First-principles data

compound	symmetry	system	method	lowest zone-center optical phonon frequency (negative if imaginary) [cm-1]
LaAsO<sub>3</sub>	R3m, #160	-	SevenNet-0+D3(BJ) (machine-learned potential)	87.32
Zn2Sn2As3Sb	C2	-0.8% biaxial strain in the (001) plane	PET-MAD-S 1.6 (machine-learned potential)	65.22